Simulation summary

compound & system & method & remark & isotropic part of the ²⁹Si hyperfine tensor [MHz] & b(²⁹Si) (A∥ = a + 2b) [MHz] \\
\hline
beta-Si3N4 & defect pair of Al substituting for Si and Hf substituting for Si (AlSi–HfSi), charge 0, spin 1/2, about Cs symmetry, nucleus: Si with 4 N at 1.69 to 1.76 Å, 3.63 Å from the atom with the most spin, mean of 2 alike & DD-PBE0 on HSE06 geometries & the isotropic part lacks core polarization & 3.98 & -0.29 \\
low quartz (SiO2) & defect pair of Mg substituting for Si and S substituting for O (MgSi–SO), charge -1, spin 1/2, about C1 symmetry, nucleus: Si with 3 O at 1.61 Å and 1 S at 2.08 Å, 2.08 Å from the atom with the most spin & DD-PBE0 on HSE06 geometries & the isotropic part lacks core polarization & 27.9 & -1.31 \\
cubic Y2O3 & defect pair of Si substituting for Y and H in an interstitial position (Si_Y–H_i), charge +1, spin 1/2, on the Y site with 6 O at a mean 2.28 Å, about C1 symmetry, nucleus: Si with 3 O at 1.66 to 1.67 Å, part of the defect and with the most spin & PBEsol on HSE06 geometries & this charge is never the stable one; the isotropic part lacks core polarization & -818 & -43.0 \\
diamond cubic Si & defect pair of substitutional S and substitutional Te (SSi–TeSi), charge +1, spin 1/2, about Cs symmetry, nucleus: Si with 4 Si at 2.35 to 2.36 Å, 3.85 Å from the atom with the most spin, mean of 2 alike & DD-PBE0 on HSE06 geometries & probably depends on the cell's size; sensitive to the k-mesh; the isotropic part lacks core polarization & -17.6 & -0.56 \\